At the DFT (PBEsol) level, ordered Si₆Sn₀.₅Ge₀.₅C₅ [Amm2, no. 38] shows an electronic density of states near the Fermi level (within about 0.4 eV) of 0.073 states/eV per atom and an enthalpy of mixing ΔH_mix from the Pmm2 end members Si₆C₅Ge and Si₆C₅Sn of 3.223 meV atom⁻¹.
According to DFT (PBEsol), Ga2AlP2As [P3m1] has an average volume per atom of 21 Å^3/atom.
According to PBEsol0, a sulfur atom occupying an iodine lattice site (SI) in Na₃Cl₂I [P3̄m1, no. 164] (site fraction 1/4) has a calculated max. energy gap near E_F of 3.202 eV, a calculated E_LUMO − E_HOMO of 0.000 eV and a highest spin magnetic moment among all atomic sites of 0.479 Bohr magnetons.
According to DFT (PBE), a neutral H interstitial in HfZrN2 [P-6m2] (36-atom cell, from the pure elements) (remark: doubtful: it includes the strain energy of another functional's geometry) has an energy of formation of 0.7 eV.
At the DFT (PBE) level, an ordered Ge₀.₅Si₀.₅O₂(010) slab [P2₁/c, no. 14] (4.4-Å-thick slab) shows an IP of 8.7 eV.
At the DFT (PBEsol) level, a two-dimensional crystal of Mo₂WS₆ shows an electron affinity of 4.3 eV.
At the DFT (PBEsol) level, Na2PtH4 [I4/mmm] shows a calculated bandgap energy of 2.0 eV.
According to DFT (PBEsol), a CuZrSiAs(100) slab [P4/nmm, no. 129] (7.3-Å-thick slab) has a γ_surf of 1.8 J m⁻².
At the DFT (PBEsol) level, a (110) film of GaBi (about 9 Å thick, with Sb for the outermost Bi) shows a calculated bandgap energy of 0.3 eV.
At the DFT (r2SCAN) level, a neutral vacancy on the aluminum sublattice (v_Al) in 211 MAX phase vanadium aluminum carbide (periodic cell with 32 atoms) shows an average displacement of first-nearest-neighbor atoms away from the defect site of -0.012 Å and a max. displacement of host atoms of 0.071 Å.
At the PET-OMat-S (machine-learned potential) level, an ilmenite lithium niobate(0001) slab (14.2-Å-thick slab) shows a γ_surf of 0.2 J m⁻².
At the DFT (PBEsol) level, InScO₃ [R32, no. 155] shows a ΔE_f of -2.6 eV atom⁻¹.